Simulation summary

HgPb3Te4 (space group #221) was studied in DFT-r2SCAN (remark: doubtful: the cell and its end members may not have kept one structure), where its formation energy referenced to the Fm-3m phases of PbTe and HgTe equals 32.88 meV/atom.